Calculated properties

We ran r2SCAN+SOC on La$_5$ScIn$_2$N$_2$ (lanthanum scandium indium nitride) (space group I4/mmm, No. 139) (remark: doubtful: the cell and its end members may not have kept one structure) and found that its mixing energy relative to Sc$_3$InN and La$_3$InN in the Pm-3m structure is 42.95 meV/atom. We ran PET-OMat-S (machine-learned potential) on LaSc$_2$InN (lanthanum scandium indium nitride) (space group P4/mmm, No. 123) (remark: doubtful: the cell and its end members may not have kept one structure) and found that its mixing energy relative to Sc$_3$InN and La$_3$InN in the Pm-3m structure is 143.9 meV/atom. We ran PET-OMat-S (machine-learned potential) on La$_2$ScInN (lanthanum scandium indium nitride) (space group P4/mmm, No. 123) (remark: doubtful: the cell and its end members may not have kept one structure) and found that its mixing energy relative to Sc$_3$InN and La$_3$InN in the Pm-3m structure is 81.40 meV/atom.